DFT results

* In4AlAs3Sb2 (Cm), (010) surface, 4.4 Å film: r2SCAN+D4 ionization potential 5.32 eV